FeCo$_{2}$Ni$_{2}$ (I4mm, no. 107) was studied in EAM (force field) (remark: without LO-TO splitting), where its top zone-centre optical mode equals 295 1/cm.
Rb$_{2}$MnHgCl$_{6}$ (Fm$\bar{3}$m, no. 225) was studied in DFT-PBEsol (remark: not the ground state; without LO-TO splitting), where its top zone-centre optical mode equals 260 1/cm.
W2S3Te (P2/m) was studied in rev-vdW-DF2 (remark: without LO-TO splitting), where its top zone-centre optical mode equals 414 1/cm.
Sc$_{3}$Ta$_{2}$NbC$_{6}$ (C2/m, no. 12) was studied in SevenNet-l3i5 (machine-learned potential) (remark: without LO-TO splitting), where its top zone-centre optical mode equals 679 1/cm.
Within DFT-PBEsol, ordered Cd$_{0.6}$Hg$_{0.4}$S$_{0.6}$Se$_{0.4}$ (C2, no. 5) (remark: without LO-TO splitting) is found to have a top zone-centre optical mode of 280 1/cm.
CaCu2As2 (P-3m1) was studied in DFT-PBEsol (remark: without LO-TO splitting), where its top zone-centre optical mode equals 223 1/cm.
Within DFT-PBEsol, AuSnSb2 (Cmmm) (remark: without LO-TO splitting) is found to have a top zone-centre optical mode of 141 1/cm.
Pd$_{4}$Au$_{3}$In$_{2}$ (C2/m, no. 12) was studied in SevenNet-l3i5 (machine-learned potential) (remark: without LO-TO splitting), where its top zone-centre optical mode equals 158 1/cm.
Within DFT-PBEsol, In3Al2As3Sb2 (Imm2) (remark: without LO-TO splitting) is found to have a top zone-centre optical mode of 332 1/cm.
Within MACE-MPA-0 (machine-learned potential), Y$_{3}$ZnAl$_{2}$ (P$\bar{3}$m1, no. 164) (remark: without LO-TO splitting) is found to have a top zone-centre optical mode of 237 1/cm.
Within PET-MAD-S 1.6 (machine-learned potential), Sc2RhZn (Fm-3m) (remark: without LO-TO splitting) is found to have a top zone-centre optical mode of 249 1/cm.
Within DFT-PBEsol, GaAlSSe2 (Cc) (remark: without LO-TO splitting) is found to have a top zone-centre optical mode of 468 1/cm.
Within DFT-PBEsol, CaLaInGa (F$\bar{4}$3m, no. 216) (remark: without LO-TO splitting) is found to have a top zone-centre optical mode of 169 1/cm.
Within DFT-PBEsol, YZn$_{2}$Ga (P6$_{3}$/mmc, no. 194) (remark: without LO-TO splitting) is found to have a top zone-centre optical mode of 202 1/cm.
CaMnF$_{6}$ (C2/m, no. 12) was studied in DFT-PBEsol (remark: without LO-TO splitting), where its top zone-centre optical mode equals 635 1/cm.
Within SevenNet-l3i5 (machine-learned potential), ScInCrF$_{6}$ (C2, no. 5) (remark: without LO-TO splitting) is found to have a top zone-centre optical mode of 460 1/cm.